First-principles data

MgMn3C in P4mm, No. 99 by r2SCAN meta-GGA -> states at the Fermi level 0.34 per eV per atom
BaY2Mg9 in R-3m by r2SCAN meta-GGA -> states at the Fermi level 0.77 per eV per atom
Sr3Pd3Ga2 in Pnma, No. 62 by r2SCAN meta-GGA -> states at the Fermi level 0.34 per eV per atom
Sc11Ir4In9 in Cmmm by r2SCAN meta-GGA -> states at the Fermi level 0.45 per eV per atom